First-principles data

[HSE06 on r2SCAN geometries] Ge [Fd-3m], gallium replacing germanium at the Shockley partial of 30° character, Burgers vector 1/6⟨112⟩, line along ⟨110⟩, glide plane (111), core structure: glide set, with its core atoms paired along the line, one defect per 16.1 Å of line (remark: not checked against measurements; an electronic state is unsure): most stable charge state (at the core, Fermi level at mid-gap) = -1 e, most stable charge state (in the bulk, Fermi level at mid-gap) = -1 e
[r²SCAN] Rh atom inserted into amorphous SiO2, EF = Eg/2 above the VBM (remark: not checked against measurements; a learned potential made the glass): most stable charge state = 1 e
[PBEsol on r2SCAN geometries] an extra In atom in organosilicate glass (SiCOH) with one methyl group to each Si, Fermi level at mid-gap (remark: not checked against measurements; the glass is a bond-switching model): most stable charge state = 1 e
[r2SCAN+rVV10 on r2SCAN geometries] Al atom inserted into amorphous Y2O3, EF = Eg/2 above the VBM (remark: not checked against measurements; a learned potential made the glass): most stable charge state = 3 e
[DD-PBE0 on r2SCAN geometries] Cu atom inserted into amorphous GeSe2, EF = Eg/2 above the VBM (remark: not checked against measurements; a learned potential made the glass; no lower charge was tried; the guest binds to a flaw of the glass in some cells): most stable charge state = -1 e
[HSE06 on r2SCAN geometries] AlN [P63mc], N vacancy at the threading screw (c-type) dislocation, screw dislocation, b = [0001], line parallel to b, lowest-energy core configuration found, 1 defect per 10.0 Å of dislocation length (remark: not checked against measurements): most stable charge state (at the core, Fermi level at mid-gap) = 1 e, most stable charge state (in the bulk, Fermi level at mid-gap) = 1 e, transition level above the bulk valence band (+1/0, at the core) = 3.30 eV, transition level above the bulk valence band (0/-1, at the core) = 3.34 eV, transition level above the bulk valence band (+3/+2, in the bulk) = 0.79 eV, transition level above the bulk valence band (+2/+1, in the bulk) = 0.89 eV
[r2SCAN+rVV10 on r2SCAN geometries] an extra Na atom in hydrogenated amorphous silicon, with 10% H, Fermi level at mid-gap (remark: not checked against measurements; a learned potential made the glass): most stable charge state = 1 e
[DD-PBE0 on r2SCAN geometries] La atom inserted into amorphous Ta2O5, EF = Eg/2 above the VBM (remark: not checked against measurements; a learned potential made the glass): most stable charge state = 3 e
[HSE06 on r2SCAN geometries] an extra Ag atom in hydrogenated amorphous silicon, with 10% H, Fermi level at mid-gap (remark: not checked against measurements; a learned potential made the glass; no lower charge was tried): most stable charge state = 1 e
[PBEsol on r2SCAN geometries] Ru atom inserted into amorphous In2O3, EF = Eg/2 above the VBM (remark: not checked against measurements; a learned potential made the glass; an electronic state is unsure; charge or spin leaves the guest in some cells): most stable charge state = 4 e
[r²SCAN] interstitial La in amorphous SiOCN containing 11% H, EF = Eg/2 above the VBM (remark: not checked against measurements; the glass is a bond-switching model): most stable charge state = 1 e
[r2SCAN+rVV10 on r2SCAN geometries] Na atom inserted into amorphous ZrO2, EF = Eg/2 above the VBM (remark: not checked against measurements; a learned potential made the glass): most stable charge state = 1 e
[r²SCAN] additional Tl atom in organosilicate glass (SiCOH) with a 25% fraction of CH2 bridging groups, EF = Eg/2 above the VBM (remark: not checked against measurements; the glass is a bond-switching model): most stable charge state = 1 e
[r2SCAN+rVV10 on r2SCAN geometries] interstitial Ru in amorphous SiBCN containing 8% H, EF = Eg/2 above the VBM (remark: not checked against measurements; the glass is a bond-switching model; the guest binds to a flaw of the glass in some cells): most stable charge state = 0.00 e
[r²SCAN] Cu atom inserted into amorphous ZrO2, EF = Eg/2 above the VBM (remark: not checked against measurements; a learned potential made the glass): most stable charge state = 1 e
[HSE06 on r2SCAN geometries] Si [Fd-3m], C on Si's site at the perfect 60° dislocation, Burgers vector 1/2⟨110⟩, line along ⟨110⟩, glide plane (111), core structure: glide set, with a 5/7 ring and its core atoms paired along the line, one defect per 15.4 Å of line (remark: not checked against measurements): most stable charge state (at the core, Fermi level at mid-gap) = 0.00 e, most stable charge state (in the bulk, Fermi level at mid-gap) = 0.00 e
[r²SCAN] Cu atom inserted into amorphous Y2Si2O7, EF = Eg/2 above the VBM (remark: not checked against measurements; a learned potential made the glass): most stable charge state = 1 e
[HSE06 on r2SCAN geometries] Ag atom inserted into amorphous As2Se3, EF = Eg/2 above the VBM (remark: the same calculation in r2SCAN missed its lab check; a learned potential made the glass; no lower charge was tried; the guest binds to a flaw of the glass in some cells): most stable charge state = -1 e
[HSE06 on r2SCAN geometries] SiC [P63mc], H_i at the 30° C-core Shockley partial in the basal plane, 4H polytype, Burgers vector 1/3⟨1-100⟩, line along ⟨11-20⟩, glide plane (0001), core structure: glide set, with its core atoms paired along the line, one defect per 12.3 Å of line (remark: not checked against measurements): most stable charge state (at the core, Fermi level at mid-gap) = 0.00 e, most stable charge state (in the bulk, Fermi level at mid-gap) = 1 e, transition level above the bulk valence band (0/-1, at the core) = 1.69 eV, transition level above the bulk valence band (+1/-1, in the bulk) = 1.77 eV
[HSE06 on r2SCAN geometries] Na atom inserted into amorphous Al2SiO5, EF = Eg/2 above the VBM (remark: not checked against measurements; a learned potential made the glass): most stable charge state = 1 e
[PBEsol on r2SCAN geometries] Sb atom inserted into amorphous InGaZnO4, EF = Eg/2 above the VBM (remark: not checked against measurements; a learned potential made the glass; the cell was lower at charge +3 and +4, which isn't counted): most stable charge state = 5 e
[HSE06 on r2SCAN geometries] In atom inserted into amorphous Al3O3N, EF = Eg/2 above the VBM (remark: not checked against measurements; a learned potential made the glass): most stable charge state = 1 e
[HSE06 on r2SCAN geometries] GaN [P63mc], Mg interstitial at the a+c mixed threading dislocation core, slip vector 1/3⟨11-23⟩, slip plane (1-100), line sense [0001], minimum-energy core found, single defect in a cell 10.4 Å long along the line (remark: not checked against measurements): most stable charge state (at the core, Fermi level at mid-gap) = 0.00 e, most stable charge state (in the bulk, Fermi level at mid-gap) = 2 e, transition level above the bulk valence band (+2/0, at the core) = 1.48 eV
[DD-PBE0 on r2SCAN geometries] Zn atom inserted into amorphous In2O3, EF = Eg/2 above the VBM (remark: not checked against measurements; a learned potential made the glass): most stable charge state = 2 e
[PBEsol on r2SCAN geometries] an extra Sn atom in amorphous SiOₓ with x = 1.5, Fermi level at mid-gap (remark: not checked against measurements; the glass is a bond-switching model; no lower charge was tried; charge or spin leaves the guest in some cells): most stable charge state = 0.00 e
[r²SCAN] an extra Cu atom in amorphous InGaZnO4, Fermi level at mid-gap (remark: not checked against measurements; a learned potential made the glass): most stable charge state = 2 e
[DD-PBE0 on r2SCAN geometries] an extra Al atom in amorphous Sc2O3, Fermi level at mid-gap (remark: not checked against measurements; a learned potential made the glass): most stable charge state = 3 e
[r2SCAN+rVV10 on r2SCAN geometries] Li atom inserted into amorphous Ga2O3, EF = Eg/2 above the VBM (remark: not checked against measurements; a learned potential made the glass): most stable charge state = 1 e
[r²SCAN] an extra Li atom in organosilicate glass (SiCOH) with CH2 as a quarter of its bridges, Fermi level at mid-gap (remark: not checked against measurements; the glass is a bond-switching model): most stable charge state = 1 e
[DD-PBE0 on r2SCAN geometries] excess K atom dissolved in P-doped SiO2 glass with P:Si of 1:8, EF = Eg/2 above the VBM (remark: not checked against measurements; the glass is a bond-switching model): most stable charge state = 1 e
[r²SCAN] Li atom inserted into amorphous Na2Si2O5, EF = Eg/2 above the VBM (remark: not checked against measurements; a learned potential made the glass): most stable charge state = 1 e
[r²SCAN] extra In atom in ordinary-density amorphous SiO2 built by bond switching, EF = Eg/2 above the VBM (remark: not checked against measurements; the glass is a bond-switching model): most stable charge state = 1 e